Simulation summary

* ZrSi2 [Cmcm, no. 63], chlorine interstitial migration, resting state: Cl_Si + kicked-out Si, values at the highest TS for 3D diffusion, Cl coordination: 2 Si + 3 Zr, off-lattice host Si: r2SCAN meta-GGA closest Cl-Si contact 2.13 Å, closest Cl-Zr contact 2.43 Å, separation between Cl and the nearest non-vacant Si site of the ideal lattice 1.59 Å, Cl displacement from the center of the nearest Si vacancy 2.1 Å